Computed values

compound	theory	remark	result
the reaction CH3C(CH)(CH3)NH2* + O* → CH3C(C)(CH3)NH2* + OH* on Mo(110)	harmonic transition-state theory on optB88-vdW//rev-vdW-DF2	the same calculation in rev-vdW-DF2 missed its lab check on barriers	200 °C forward rate constant per site at unit coverages, log10(k/s⁻¹) -0.1; 300 °C forward rate constant per site at unit coverages, log10(k/s⁻¹) 2.2; 400 °C forward rate constant per site at unit coverages, log10(k/s⁻¹) 3.9; log10 of the backward rate constant in site⁻¹ s⁻¹ at 300 °C and unit coverages 7.6
elementary step CCC(C)O* + * → CCO* + C2* on Ru(10-11)	harmonic transition-state theory on r2SCAN+rVV10//rev-vdW-DF2	the same calculation in rev-vdW-DF2 missed its lab check on barriers	log10 of the forward rate constant in s⁻¹ at 200 °C 5.9; log10 of the forward rate constant in s⁻¹ at 300 °C 7.1; log10 of the forward rate constant in s⁻¹ at 400 °C 8.0; log10 of the backward rate constant in site⁻¹ s⁻¹ at 300 °C and unit coverages 1.1